At the LAK on r2SCAN geometries level, heavily manganese-doped silicon (Fd-3m, 3.12% of sites substituted, 1.5×10²¹ cm⁻³) (neutral dopants on a regular lattice, r2SCAN cell of the dopant-free crystal, SOC off) (remark: not checked against measurements; its carriers are neither clearly free nor bound) shows a supercell magnetic moment per dopant atom of 3 Bohr magnetons, a magnetisation projected onto the Mn atom of 3.57 Bohr magnetons and a mag. moment on the atoms bonded to Mn of -0.37 Bohr magnetons.
At the DFT (r2SCAN) level, niobium-doped β-Ga₂O₃ (C2/m) at a doping level of 6.3×10²⁰ cm⁻³ (1.67% of the gallium sites) (neutral dopant in a periodic supercell, site coordinated by 6 O, undoped r2SCAN lattice parameters, Cs site symmetry, without SOC) (remark: not checked against measurements; dopant states pin the Fermi level, so the carrier count is an estimate) shows a supercell magnetic moment per dopant atom of 1.07 Bohr magnetons, a magnetisation projected onto the Nb atom of 0.83 Bohr magnetons and a mag. moment on the atoms bonded to Nb of 0.00 Bohr magnetons.
According to TASK on r2SCAN geometries, InAlP2 (P-4m2) with Ge on 3.12% of the P sites (6.8×10²⁰ cm⁻³) (ordered alloy, periodic array of neutral dopants, at the undoped r2SCAN lattice, no spin-orbit coupling) (remark: not checked against measurements) has a supercell magnetic moment per dopant atom of 1 Bohr magnetons, a magnetisation projected onto the Ge atom of 0.23 Bohr magnetons and a mag. moment on the atoms bonded to Ge of 0.10 Bohr magnetons.
At the DFT (r2SCAN) level, heavily Sn-doped InAlP₂ (P-4m2) with 6.25% substitution on the Al sublattice (6.8×10²⁰ cm⁻³) (neutral dopants arranged periodically in an ordered alloy, fixed undoped r2SCAN cell, without spin-orbit interaction) (remark: not checked against measurements; its carriers are neither clearly free nor bound) shows a supercell magnetic moment per dopant atom of 0.95 Bohr magnetons, a magnetisation projected onto the Sn atom of 0.15 Bohr magnetons and a mag. moment on the atoms bonded to Sn of 0.32 Bohr magnetons.
At the TASK on r2SCAN geometries level, 4H-SiC (space group P6₃mc) in which Tl replaces 6.25% of the Si atoms (3.0×10²¹ cm⁻³) (neutral dopant in a periodic supercell, hexagonal site with 4 C neighbors, undoped r2SCAN lattice parameters, 3m site symmetry, without SOC) (remark: not checked against measurements; another form is close in energy, and other methods may prefer it; its carriers are neither clearly free nor bound) shows a supercell magnetic moment per dopant atom of 0.47 Bohr magnetons, a magnetisation projected onto the Tl atom of 0.05 Bohr magnetons and a mag. moment on the atoms bonded to Tl of 0.25 Bohr magnetons.
According to TASK on r2SCAN+rVV10 geometries, 2H-MoS₂ (P63/mmc) with 6.25% of the S atoms replaced by Cl (2.3×10²¹ cm⁻³) (bulk layered, fixed cell of the undoped crystal (r2SCAN+rVV10), periodic neutral dopants, 3m site, SOC excluded) (remark: not checked against measurements; another form is close in energy, and other methods may prefer it; its carriers are neither clearly free nor bound) has a supercell magnetic moment per dopant atom of 0.82 Bohr magnetons, a magnetisation projected onto the Cl atom of 0.05 Bohr magnetons and a mag. moment on the atoms bonded to Cl of 0.89 Bohr magnetons.
At the TASK on r2SCAN geometries level, InAlP2 (P-4m2) with Sn on 3.12% of the Al sites (3.4×10²⁰ cm⁻³) (ordered alloy, periodic array of neutral dopants, at the undoped r2SCAN lattice, no spin-orbit coupling) (remark: not checked against measurements) shows a supercell magnetic moment per dopant atom of 0.98 Bohr magnetons, a magnetisation projected onto the Sn atom of 0.17 Bohr magnetons and a mag. moment on the atoms bonded to Sn of 0.36 Bohr magnetons.
According to HSE06 on r2SCAN geometries, carbon-doped AlAs (F-43m) with a dopant concentration of 6.8×10²⁰ atoms/cm³ (3.12% of the aluminum replaced) (neutral dopants on a regular lattice, r2SCAN cell of the dopant-free crystal, SOC off) (remark: not checked against measurements) has a supercell magnetic moment per dopant atom of 1 Bohr magnetons, a magnetisation projected onto the C atom of 0.12 Bohr magnetons and a mag. moment on the atoms bonded to C of 0.18 Bohr magnetons.
According to DFT (r2SCAN), cubic ZnS (F-43m) with Ga on 3.12% of the Zn sites (8.0×10²⁰ cm⁻³) (periodic array of neutral dopants, at the undoped r2SCAN lattice, no spin-orbit coupling) (remark: not checked against measurements; its carriers are neither clearly free nor bound) has a supercell magnetic moment per dopant atom of 0.95 Bohr magnetons, a magnetisation projected onto the Ga atom of 0.29 Bohr magnetons and a mag. moment on the atoms bonded to Ga of 0.36 Bohr magnetons.
At the LAK on r2SCAN geometries level, magnesium-doped SiGe (F-43m) with a dopant concentration of 7.3×10²⁰ atoms/cm³ (3.12% of the silicon replaced) (neutral dopants arranged periodically in an ordered alloy, fixed undoped r2SCAN cell, without spin-orbit interaction) (remark: not checked against measurements; its carriers are neither clearly free nor bound) shows a supercell magnetic moment per dopant atom of 1.55 Bohr magnetons, a magnetisation projected onto the Mg atom of 0.04 Bohr magnetons and a mag. moment on the atoms bonded to Mg of 0.42 Bohr magnetons.
At the DFT (r2SCAN) level, cubic BN (F-43m) with Zn on 6.25% of the B sites (5.3×10²¹ cm⁻³) (periodic array of neutral dopants, at the undoped r2SCAN lattice, site symmetry -43m) (remark: not checked against measurements; the moment in the relaxation may come from a coarse k-mesh) shows a supercell magnetic moment per dopant atom of 0.92 Bohr magnetons.
At the LAK on r2SCAN geometries level, InAlP2 (P-4m2) with O on 3.12% of the P sites (6.8×10²⁰ cm⁻³) (ordered alloy, periodic array of neutral dopants, at the undoped r2SCAN lattice, no spin-orbit coupling) (remark: not checked against measurements) shows a supercell magnetic moment per dopant atom of 1 Bohr magnetons, a magnetisation projected onto the O atom of 0.09 Bohr magnetons and a mag. moment on the atoms bonded to O of 0.27 Bohr magnetons.